Within PBEsol ΔSCF on r2SCAN+rVV10 geometries, a surface O atom (bonded to Si, and to Si of the adsorbate; 0.1 Å above the adsorbate-free surface's top heavy atom) beside the adsorbed product of the step O-SiMe2(NMe2)* → O-SiHMe2* + MeN=CH2 (earlier: SiMe2(NMe2)2 binds at O-H and loses NMe2 as HNMe2) on (101) face of alpha-cristobalite SiO$_2$ carrying 4.9 hydroxyls per square nanometre as single silanols (at a coverage of 0.61/nm²) (remark: its lab check passed, but had no case like this; the product may have lower forms) is found to have a core-level O 1s binding energy (from the vacuum level of the adsorbate-free surface, calibrated to one measured line) of 537.60 eV and a core-level O 1s binding-energy shift (relative to the substrate's own line) of -0.34 eV.